First-principles data

According to r²SCAN, Cu2HgGeTeS3 in Cm has a V/N of 21.9 Å3/atom.
At the r²SCAN level, Mn3Ir in P63/mmc shows a V/N of 14.1 Å3/atom.